| Formula | Space group | Case | Functional | Remark | Work function [eV] |
|---|---|---|---|---|---|
| cubic Cu (copper) | Fm3̄m | crystal surface cut parallel to the (13 11 1̄) plane, stepped surface with (110) terraces, unreconstructed | GGA-PBEsol | not checked against measurements | 4.47 |